Computed values

1. surface reaction Si3H8* → SiH3SiH2SiH2* + H* over NiSi(111) (Ni/Si termination) at an iPr-amd coverage of 1.3 per nm², 1.54 nm² cell, iPr-amd: N,N'-diisopropylacetamidinate: rev-vdW-DF2 (remark: getting through the layer probably has a higher barrier) d(Si–H) at the transition state for the bond being cleaved 1.94 angstrom, magnitude of the TS imaginary frequency with the slab atoms held fixed 496 cm⁻¹, Bader charge on the adsorbate in the transition state (net) -0.29 e, zero-point energy correction to the forward activation energy -0.09 eV
2. decomposition of adsorbed Si3H8 to adsorbed SiH3SiHSiH3 and adsorbed H on silicon-terminated C54 TiSi2(111) with 5.9 preadsorbed iodine atoms per square nanometer, periodic surface cell of 1.36 square nanometres: rev-vdW-DF2 (remark: the layer has a lower arrangement that the search missed) d(Si–H) at the transition state for the bond being cleaved 1.98 angstrom, magnitude of the TS imaginary frequency with the slab atoms held fixed 449 cm⁻¹, Bader charge on the adsorbate in the transition state (net) -0.38 e, zero-point energy correction to the forward activation energy -0.08 eV
3. reaction SiH3CH3* → SiH2CH3* + H* on Si-terminated tetragonal MoSi2(112) precovered with 3.6 (Cp) per nm², periodic surface cell of 1.65 square nanometres: rev-vdW-DF2 (remark: the layer rearranges into a higher form than its reference, and a lower one may exist; the search may have missed a lower arrangement of the layer) d(Si–H) at the transition state for the bond being cleaved 2.13 angstrom, magnitude of the TS imaginary frequency with the slab atoms held fixed 160 cm⁻¹, Bader charge on the adsorbate in the transition state (net) -0.36 e, zero-point energy correction to the forward activation energy -0.06 eV
4. the reaction SiH4* → SiH3* + H* on Si-terminated CoSi2(111) precovered with 9.9 Cl per nm², 1.12 nm² cell: rev-vdW-DF2 (remark: the layer has a lower arrangement that the search missed; the surface itself rearranges; the layer rearranges into a higher form than its reference, and a lower one may exist; may include a further rebuilding of the surface) d(Si–H) at the transition state for the bond being cleaved 1.97 angstrom, magnitude of the TS imaginary frequency with the slab atoms held fixed 902 cm⁻¹, Bader charge on the adsorbate in the transition state (net) -0.13 e, zero-point energy correction to the forward activation energy -0.03 eV
5. dissociation of adsorbed SiH2I2 into SiHI2* and H* on the Ru/Si-terminated (110) surface of CsCl-type RuSi at an extra Si precoverage of 14.4 nm⁻², periodic surface cell of 0.97 square nanometres: rev-vdW-DF2 (remark: the surface itself rearranges) d(Si–H) at the transition state for the bond being cleaved 1.68 angstrom, magnitude of the TS imaginary frequency with the slab atoms held fixed 147 cm⁻¹, Bader charge on the adsorbate in the transition state (net) -0.38 e, zero-point energy correction to the forward activation energy -0.09 eV
6. Si2H6* → SiH3SiH2* + H* on Rh(211) precovered with 5.6 Cl/nm², periodic surface cell of 1.07 square nanometres: rev-vdW-DF2 (remark: the saddle has no imaginary mode on a rigid slab; the saddle is mainly another motion than the bond's breaking) d(Si–H) at the transition state for the bond being cleaved 1.51 angstrom, Bader charge on the adsorbate in the transition state (net) 0.03 e, zero-point energy correction to the forward activation energy 0.00 eV
7. cleavage of SiH3N(CH3)2* into SiH2N(CH3)2* + H* on a tetragonal WSi2(112) slab terminated by Si and pre-covered by 9.6 CO per nm², periodic surface cell of 1.24 square nanometres: rev-vdW-DF2 (remark: the layer has a lower arrangement that the search missed; the barrier may be far too high, as the path may not begin at the reactant's lowest pose; the saddle has no imaginary mode on a rigid slab; the surface itself rearranges; counts from the reactant's rearranged layer; the search may have missed a lower arrangement of the layer; may include a further rebuilding of the surface; the layer is metastable) d(Si–H) at the transition state for the bond being cleaved 2.26 angstrom, Bader charge on the adsorbate in the transition state (net) 0.03 e, zero-point energy correction to the forward activation energy -0.03 eV
8. SiHBr2* dissociation to SiBr2* + H* over Si-terminated HfSi(210) (lattice constants b < c < a): rev-vdW-DF2 d(Si–H) at the transition state for the bond being cleaved 2.05 angstrom, magnitude of the TS imaginary frequency with the slab atoms held fixed 784 cm⁻¹, Bader charge on the adsorbate in the transition state (net) -0.88 e, zero-point energy correction to the forward activation energy -0.09 eV
9. Si3H8* → SiH3SiH2SiH2* + H* on Si-precovered Co/Si-terminated CoSi(100) (13.7 Si/nm²), periodic surface cell of 1.17 square nanometres: rev-vdW-DF2 d(Si–H) at the transition state for the bond being cleaved 1.73 angstrom, magnitude of the TS imaginary frequency with the slab atoms held fixed 219 cm⁻¹, Bader charge on the adsorbate in the transition state (net) -0.30 e, zero-point energy correction to the forward activation energy -0.08 eV
10. reaction SiHCl3* → SiCl3* + H* on Si-terminated PtSi(011) (axes b < a < c) precovered with 3.8 PF3 per nm², periodic surface cell of 1.58 square nanometres: rev-vdW-DF2 (remark: the layer has a lower arrangement that the search missed) d(Si–H) at the transition state for the bond being cleaved 1.63 angstrom, magnitude of the TS imaginary frequency with the slab atoms held fixed 157 cm⁻¹, Bader charge on the adsorbate in the transition state (net) -0.21 e, zero-point energy correction to the forward activation energy -0.09 eV
11. elementary step Si3H8* → SiH3SiHSiH3* + H* on the Si termination of Mo3Si(110) at 17.0 nm⁻² O precoverage, periodic surface cell of 1.35 square nanometres: rev-vdW-DF2 (remark: the layer has a lower arrangement that the search missed; the saddle has no imaginary mode on a rigid slab; the surface itself rearranges; counts from the reactant's rearranged layer; the top may be too high, as its layer is in a higher form than the reactant's; the search may have missed a lower arrangement of the layer; may include a further rebuilding of the surface) d(Si–H) at the transition state for the bond being cleaved 2.15 angstrom, Bader charge on the adsorbate in the transition state (net) -0.44 e, zero-point energy correction to the forward activation energy -0.04 eV